Simulation summary

formula, symmetry, system, method, remark, result
bare Al(111), -, "F atom (in F5Mo; bonded to Mo) of the adsorbed product of the step MoF6 → MoF5* + F*, coverage 0.91 per nm²", r2SCAN ΔSCF on r2SCAN+rVV10 geometries, "its lab check passed, but had no case like this; the product may have lower forms; a charge-transfer final state, so the main line may lie higher", binding energy Eb of the fluorine 1s level with respect to the Fermi energy after calibration to one experimental line 683.22 eV
gas-phase reaction Si(OMe)3(OiPr) → SiH(OMe)3 + Me2CO, -, -, transition-state theory on PBE0-D3(BJ), not checked against measurements, log10 of the high-pressure-limit unimolecular rate constant k∞ in s⁻¹ at 200 °C -18.7; log10 of the high-pressure-limit unimolecular rate constant k∞ in s⁻¹ at 300 °C -13.1; log10 of the high-pressure-limit unimolecular rate constant k∞ in s⁻¹ at 400 °C -9.1
bare a-Al₂O₃, -, "surface O atom (bonded to H and 2 Al; donating an H bond to O; 0.2 Å below the adsorbate-free surface's top heavy atom) beside reacted H2O (split into OH (on Al) and H (on O)), areal coverage of 0.90 per square nanometer", r2SCAN ΔSCF on r2SCAN+rVV10 geometries, "one small patch, and a learned potential made the glass; other products may be lower", "O 1s binding energy (referenced to the vacuum level of the adsorbate-free surface, calibrated to one measured line) 537.78 eV; O 1s core-level shift with respect to the substrate line 0.91 eV; O 1s XPS shift due to initial-state effects, measured from the substrate's own peak 0.28 eV; ΔBE_final(O 1s) vs. substrate peak 0.63 eV"
reaction NiHI(g) + e⁻ → NiI(g) + H⁻(g), -, -, PBE0-D3(BJ)//ωB97X-D3(BJ), not checked against measurements, thermochemical threshold at 0 K 1.58 eV
monoclinic ZrO₂, No. 14, "tantalum substitutional on zirconium, lowest-energy configuration for each charge state", HSE06, not checked against measurements, "relaxation volume in charge state +1 with the Fermi level at the valence band maximum -3.9 Å3; relaxation volume (charge state +1, electron reservoir at the CBM) -4.4 Å3; change in formation energy per unit tensile biaxial strain in the (001) plane for charge state +1 with the Fermi level at the valence band maximum 113 meV/%; ∂E_form/∂ε for [100] uniaxial loading with free lateral relaxation, tensile strain positive, charge +1, Fermi energy at the VBM 57 meV/%"
Hf substituting for one Si atom at a depth of 4.4 Å in Si-terminated tetragonal MoSi₂(112), -, -, rev-vdW-DF2, -, vertical offset of Hf above the highest atoms of the clean substrate -4.00 Å; Hf off-centering distance 0.36 Å; distance from the hafnium atom to its nearest molybdenum neighbor 2.61 Å; distance from the hafnium atom to its nearest silicon neighbor 2.68 Å; Bader charge on Hf 1.22 e; greatest distance moved by a host atom 0.43 Å
the gas-phase dissociative ionization e⁻ + Co(CO)2 → Co(CO) + CO⁺ + 2 e⁻, -, -, ωB97M-V//ωB97X-D3(BJ), not checked against measurements; the double hybrid and the other functionals disagree; spin-contaminated, thermochemical threshold at 0 K 15.81 eV
elementary step AlH₃Br* + * → AlH₂Br* + H* on Al₃Ti(110) with Al termination, -, -, harmonic transition-state theory on r2SCAN+rVV10//rev-vdW-DF2, the same calculation in rev-vdW-DF2 missed its lab check on barriers, log10 of the forward rate constant in s⁻¹ at 200 °C 12.2; log10 of the forward rate constant in s⁻¹ at 300 °C 12.4; log10 of the forward rate constant in s⁻¹ at 400 °C 12.6; log10 of the reverse reaction rate per site in s⁻¹ at unit coverages and 300 °C 11.7
hydroxylated monoclinic HfO₂(-111) (2.3 terminal OH and 2.3 bridging OH per nm²) with adsorbed NH₂, -, "intact molecule, surface coverage 0.76 nm^-2", ωB97M-V//r2SCAN+rVV10, not checked against measurements, adsorbate binding energy Eb (more negative = stronger binding) -1.26 eV
InGaZnO₄ (amorphous), -, "O atom (bonded to 3 In; 3.44 Å from the defect) at an O vacancy (charge 0; the missing O was bonded to 3 In and 1 Zn; nearest metals Zn at 1.6 Å, In at 1.6 Å, In at 2.3 Å, In at 2.5 Å and Ga at 3.6 Å)", HSE06 on r2SCAN geometries, such values missed their lab check; a learned potential made the glass, ¹⁷O NMR quadrupolar coupling parameter C_Q 4.99 MHz
gas-phase dissociative electron attachment e⁻ + Si(NH2)(OMe)2 → Si(NH2)(OMe)⁻ + OCH3, -, -, CCSD(T)//ωB97X-D3(BJ), not checked against measurements, thermochemical threshold at 0 K 3.33 eV
surface reaction CH₂CHCCH₂_ads → CH₂CHCCH_ads + H_ads on single-crystal Rh(211), -, -, harmonic transition-state theory on r2SCAN+rVV10//rev-vdW-DF2, the same calculation in rev-vdW-DF2 missed its lab check on barriers; the slab's lower magnetic state isn't used, log10 of the forward rate constant in s⁻¹ at 200 °C 11.4; log10 of the forward rate constant in s⁻¹ at 300 °C 11.7; log10 of the forward rate constant in s⁻¹ at 400 °C 11.9; log10 of the reverse reaction rate per site in s⁻¹ at unit coverages and 300 °C 5.2